| compound | space group | system | method | remark | result |
|---|---|---|---|---|---|
| PuKCO5 | #194 | - | DFT (r2SCAN) | doubtful; without LO-TO splitting | highest Γ-point phonon frequency 1481 cm⁻¹ |
| CuSn2Sb3 | Cm | +1% biaxial strain in the (001) plane | SCAN+rVV10 | - | DOS near E_F (about ±0.4 eV) 0.230 states/eV per atom |
| GaFe6Ge | #187 | - | N12 | - | mean atomic volume 11.5 Å3/atom |
| AlWBa2O6 | #225 | - | optPBE-vdW | - | Poisson's ratio ν_H in the Hill approximation 0.264; polycrystalline longitudinal elastic wave velocity v_l 6.199 km/s; speed of sound (shear waves, polycrystal) 3.508 km/s; Debye temperature from elastic constants 496.5 K |
| Al4InN2P3 | #160 | - | SevenNet-0 (machine-learned potential) | - | mean atomic volume 17.4 Å3/atom |
| CsSrBi | P4/nmm | at 1 GPa | mBJ | - | CBM effective mass 0.25 m0 |
| Mo4WNb | #65 | - | DFT-PBEsol | - | Debye temperature from elastic constants 428.9 K |
| InCu3PbS4 | #40 | in the unit cell of BaCu3InS4 | r2SCANh | - | threshold energy for strong absorption (10 per micrometer) 2.286 eV; reflectance at 589 nm 31.58 %; refractive index n (λ = 589 nm) 3.537; 589 nm extinction coefficient 0.307; refractive index n (λ = 193 nm) 2.186; 193 nm extinction coefficient 1.948 |
| Fe2Pt2Ni3 | Cmmm | - | DFT-PBEsol | - | net spin moment 1.15 μB/atom |
| Ca2HfS2Se2 | I4/mmm | - | hybrid DFT (HSE06) | - | calculated band gap 0.83 eV |
| HgYCsSe3 | #63 | +0.75% [010] uniaxial strain | vdW-DF-C09 | - | CBM effective mass 0.22 m0 |
| CuHS | #39 | - | r2SCAN+D3(BJ) | - | density 3.567 g/cm^3; avg. NN distance r_NN 1.622 angstrom; a 5.976 angstrom; b-axis lattice constant 5.375 angstrom; c 5.601 angstrom; avg. NN distance at the Cu site (2 neighbors) 2.163 angstrom |
| NiPtCoFe | #47 | ε_biax = +0.5% in the (001) plane | PET-OMat-S (machine-learned potential) | - | mean atomic volume 12.5 Å3/atom |
| AgTi | #123 | - | DFT (r2SCAN) | - | density 7.710 g/cm^3; avg. NN distance r_NN 2.809 angstrom |
| CoAg2 | I4/mmm | - | EAM (force field) | - | lowest zone-centre optic mode frequency (negative when imaginary) 104.3 cm⁻¹ |
| GaLuLa6O | #216 | - | DFT (r2SCAN) | - | formation enthalpy -0.73 eV/atom |
| PtZrSi | #62 | - | BEEF-vdW | - | calculated band gap 0.00 eV |
| Ti4O4TeS3 | #107 | in the unit cell of Zr4O4TeS3 | HSE06+D3(BJ) | - | calculated min. direct gap 0.827 eV; median energy of optical transitions 3.188 eV |
| HfSi2C3 | #156 | - | PET-MAD-S 1.6 (machine-learned potential) | doubtful: it includes the strain energy of another functional's geometry | formation enthalpy 0.53 eV/atom |
| Li2RbCsSiO4 | #2 | - | DFT (r2SCAN) | - | reciprocal of the direction-averaged inverse hole effective mass 3.967 m0 |
| Cu2La2S5 | #84 | - | DFT-PBEsol | - | formation enthalpy -1.26 eV/atom |
| SnPSe | #52 | ε_biax = -2% in the (001) plane | rev-vdW-DF2 | - | energy difference ΔE with respect to the unstrained lattice 4.832 meV per atom; mean biaxial stress (tension positive) -1.438 GPa |
| AlGa2BP3Sb | #156 | ε_biax = +1.5% in the (0001) plane | DFT (r2SCAN) | - | mean atomic volume 20.5 Å3/atom |
| Cu3Ni4Fe | #123 | - | DFT-PBEsol | - | mean atomic volume 10.8 Å3/atom |